Simulation summary

* a-WO₃ (4.1 OH/nm², model of W native oxide) vs. a-HfO₂ (6.7 OH/nm²), initial uptake of tetrakis(dimethylamido)hafnium after the inhibitor bis(dimethylamino)dimethylsilane (100 Pa; a layer with a one-molecule gap in each cell wherever it stays), precursor at 10 Pa: transition-state theory on r2SCAN+rVV10 (no better than guessing on published processes) (remark: this method missed its lab check on sticking probabilities; first steps on ideal surfaces, not a film's selectivity; one patch of a glass that a learned potential made; this approach missed its lab check on selectivity; uptake on HfO2 may be too high; uptake on oxidised W may be too low) log10 of the uptake rate on oxidised W over that on HfO₂ at 150 °C -7.4, log10 of the uptake rate on oxidised W over that on HfO₂ at 250 °C -7.5, log10 of the uptake rate on oxidised W over that on HfO₂ at 350 °C -7.6